First-principles data

## AuSnSb2 (I-42d)
LDA results
density of states within about 0.4 eV of the Fermi energy: 0.445 states/eV per atom

## RhCoNi4Al6 (Pmm2, no. 25), Au dopant on a Ni site (site 4 of 4), 1 of 8 replaced
r2SCAN+rVV10 results
density of states within about 0.4 eV of the Fermi energy: 0.400 states/eV per atom
DOS spin polarization near EF: -10.88 %
M_tot per cell: 3.029 μ_B
largest on-site spin moment: 1.178 μ_B

## Ti2Rh (I4/mmm, no. 139), Ca dopant on a Rh site, 1 of 9 replaced
r2SCAN+SOC results
density of states within about 0.4 eV of the Fermi energy: 0.732 states/eV per atom

## Ti2Ru3RhAl2 (Pmm2, no. 25)
rVV10 results
density of states within about 0.4 eV of the Fermi energy: 0.372 states/eV per atom

## LaZnAsN (P6_3mc, no. 186), neutral antisite N on the As sublattice, supercell size: 32 atoms
WC results
density of states within about 0.4 eV of the Fermi energy: 0.711 states/eV per atom

## SrAs3 (C2/m, no. 12), Si dopant on an As site (3-fold site), 1 of 48 replaced
PBEsol results
density of states within about 0.4 eV of the Fermi energy: 0.138 states/eV per atom

## V3S4 (P6_3/m, no. 176), Sn dopant on a vanadium site, 1 of 12 replaced
HSE06 results
density of states within about 0.4 eV of the Fermi energy: 0.184 states/eV per atom

## NbTi2C3 (P-3m1), neutral Ti vacancy, 24-atom cell
r2SCAN+D3(BJ) results
density of states within about 0.4 eV of the Fermi energy: 0.280 states/eV per atom

## CoAl11 (P-3m1, no. 164)
HSE06 results
remark: doubtful: the cell isn't fully relaxed
density of states within about 0.4 eV of the Fermi energy: 0.342 states/eV per atom
DOS spin polarization near EF: 2.68 %
largest on-site spin moment: 1.817 μ_B

## Y5Zr3N8 (R-3m, no. 166), neutral missing Y atom (site 1 of 3), supercell size: 32 atoms
HSE06 results
density of states within about 0.4 eV of the Fermi energy: 0.119 states/eV per atom

## Ba2Ga6SiGe (Amm2, no. 38)
MS0 results
density of states within about 0.4 eV of the Fermi energy: 0.243 states/eV per atom

## Sn3Si11C2 (P3m1, no. 156)
PBEsol results
density of states within about 0.4 eV of the Fermi energy: 0.148 states/eV per atom
VRH shear modulus G: 44.19 GPa
modulus of elasticity (Hill average): 113.6 GPa
C11: 138.2 GPa
C12: 62.63 GPa
C13: 48.02 GPa

## SrMg2Sn2 (P4/nmm, no. 129), neutral missing Mg atom (4-fold site), supercell size: 30 atoms
HISS results
density of states within about 0.4 eV of the Fermi energy: 0.253 states/eV per atom

## PdNi4AlP (P4/mmm), Co substituting for Pd, 1 in 4
SOGGA results
remark: doubtful: the average over energy may be far from the value at the Fermi level itself, and can even change the other way
density of states within about 0.4 eV of the Fermi energy: 0.452 states/eV per atom

## L12 PtNi3, Bi dopant on a Ni site, 1 of 24 replaced
r2SCAN results
density of states within about 0.4 eV of the Fermi energy: 1.108 states/eV per atom
DOS spin polarization near EF: -71.71 %
largest on-site spin moment: 0.947 μ_B

## cubic Laves phase NbCo2, Ir dopant on a Nb site, 1 of 8 replaced
PBEsol results
density of states within about 0.4 eV of the Fermi energy: 1.468 states/eV per atom
DOS spin polarization near EF: -8.71 %

## ScCu4Al (F-43m)
PBEsol results
density of states within about 0.4 eV of the Fermi energy: 0.280 states/eV per atom

## Ta2IrB2 (P4/mbm, no. 127), neutral antisite Ir on the Ta sublattice, supercell size: 30 atoms
mTASK results
density of states within about 0.4 eV of the Fermi energy: 0.373 states/eV per atom

## AgSbTe2 (P-3m1, no. 164), neutral missing Te atom (next to 3 Ag and 3 Sb), supercell size: 36 atoms
BEEF-vdW results
density of states within about 0.4 eV of the Fermi energy: 0.408 states/eV per atom

## BaAg6In6 (C2/m, no. 12), neutral missing In atom (site 2 of 3), supercell size: 26 atoms
LDA results
density of states within about 0.4 eV of the Fermi energy: 0.387 states/eV per atom

## TiNb2Ru4Al (R-3m, no. 166), neutral missing Ti atom, supercell size: 32 atoms
r2SCAN+SOC results
density of states within about 0.4 eV of the Fermi energy: 0.184 states/eV per atom

## PuCo2Si2 (Fmmm)
PBEsol results
density of states within about 0.4 eV of the Fermi energy: 1.724 states/eV per atom
largest on-site spin moment: 4.626 μ_B

## Nb2CSSe, neutral missing Nb atom (6-fold site) in a sheet, supercell size: 35 atoms
r2SCAN+rVV10+SOC results
density of states within about 0.4 eV of the Fermi energy: 0.287 states/eV per atom

## BaSr3Cu2 (C2/m), Pd substituting for Cu (site 2 of 2), 1 in 12
HSE06 results
density of states within about 0.4 eV of the Fermi energy: 0.710 states/eV per atom